Calculated properties

r²SCAN gives NaCaPt<sub>6</sub>Ag<sub>2</sub>B<sub>2</sub> [P6/mmm, hexagonal] a volume of 17 Å³/atom.
r²SCAN gives Ti5NbN4 [Pmmm] a volume of 12 Å³/atom.
r²SCAN predicts that Ba<sub>2</sub>PdSn [P2<sub>1</sub>/m, monoclinic] has a formation energy of -0.7 eV/atom.
r²SCAN predicts that Zr<sub>6</sub>Pd<sub>16</sub>Ga<sub>7</sub> [Fm-3m, cubic] has a volume of 16 Å³/atom.
HSE06+D3 gives BeTe [Pnma] a formation energy of -0.4 eV/atom.
r²SCAN gives Pd<sub>8</sub>CuAg<sub>5</sub>Hg<sub>2</sub> [I4/mmm, tetragonal] a bulk modulus of 140 GPa.
r²SCAN predicts that MnPd<sub>15</sub>S<sub>16</sub> [C2/m, monoclinic] has a shear modulus of 31 GPa and a Young's modulus of 86 GPa.
r²SCAN predicts that Y<sub>8</sub>Ir<sub>24</sub>B<sub>5</sub> [Pm-3m, cubic] has a formation energy of -0.7 eV/atom.
HSE06 gives CaSO<sub>4</sub> [Cmcm, orthorhombic] a computed band gap of 7.6 eV.
r²SCAN predicts that K<sub>2</sub>PdSi<sub>5</sub>S<sub>12</sub> [I4/mcm, tetragonal] has a formation energy of -0.9 eV/atom.
HSE06 gives BiMgSbO<sub>6</sub> [P4<sub>2</sub>nm, tetragonal] a computed band gap of 1.9 eV.
HSEsol predicts that LiCu2AsS4 [I-4] has a computed least direct gap of 1.91 eV, a computed band gap with spin-orbit coupling of 1.66 eV, a density of 3.85 g/cm³ and an energy above competing phases of 18 meV/atom.
r2SCAN+rVV10 predicts that Na<sub>3</sub>As [P6<sub>3</sub>/mmc, hexagonal] has a density of 2.45 g/cm³, an energy above competing phases of -240 meV/atom and a cohesive energy of 2.16 eV/atom. In the lab, Na3As (P63/mmc) shows a density of 2.36 g/cm³.
r²SCAN gives Y4O5Te [P-3m1] a shear modulus of 54 GPa and a Young's modulus of 142 GPa.
r²SCAN predicts that V<sub>19</sub>S<sub>36</sub> [P1, triclinic] has a shear modulus of 30 GPa and a Young's modulus of 71 GPa.
r2SCAN+rVV10 gives a (100)-oriented Ba<sub>4</sub>As<sub>2</sub>Te surface [I-42d, tetragonal] an ionization energy of 3.7 eV.